Calculated properties

bare Cu(111) versus methylated amorphous SiO2 (a model of SiOCH), with 2.8 Si-CH3 and 1.4 OH per nm², initial uptake of bis(ethylcyclopentadienyl)ruthenium after the inhibitor hexanethiol (100 Pa; a full layer wherever it stays), precursor at 10 Pa
functional: transition-state theory on rev-vdW-DF2//r2SCAN+rVV10 (no better than guessing on published processes)
remark: this method missed its lab check on sticking probabilities; first steps on ideal surfaces, not a film's selectivity; one patch of a glass that a learned potential made; the limits are for a further step that takes 1 s or no time; the slab may have a lower form; this approach missed its lab check on selectivity; uptake on Cu(111) is rough; uptake on SiOCH may be too high
lower bound on the orders of magnitude by which uptake is faster on Cu(111) than on SiOCH at 150 °C: -51.6
upper limit of log10(R_Cu(111)/R_SiOCH) for uptake at 150 °C: -48.6